DFT results

According to SOGGA, rocksalt YN (Fm-3m, #225) (-1.6% biaxial strain parallel to (110)) has an E(ε) − E(0) of 9.137 meV/atom and an average in-plane stress (tensile positive) of -6.482 GPa. At the SevenNet-l3i5 (machine-learned potential) level, Ti₂MoGe₆ (C222, #21) (+0.5% biaxial strain parallel to (001)) shows an E(ε) − E(0) of 0.590 meV/atom and an average in-plane stress (tensile positive) of 1.174 GPa.